DFT results

## Cs2NaGaI4 (space group P2/m)
DFT (PBEsol) results
lowest optical-branch frequency at the BZ center (negative for an imaginary mode): 22.13 1/cm
orientationally averaged electronic relative permittivity εr,∞: 3.859
long-wavelength refractive index n∞ averaged over polarisation directions: 1.964

## W6NbTa (space group Cmmm, orthorhombic)
PET-OMat-S (machine-learned potential) results
lowest optical-branch frequency at the BZ center (negative for an imaginary mode): 138.5 1/cm

## Al2In3As5 (space group R3m, rhombohedral), at 4 GPa
GFN1-xTB (tight binding) results
lowest optical-branch frequency at the BZ center (negative for an imaginary mode): -40.69 1/cm

## Hg3SbI3 (space group Pm, monoclinic)
HSE06 hybrid DFT results
lowest optical-branch frequency at the BZ center (negative for an imaginary mode): 16.24 1/cm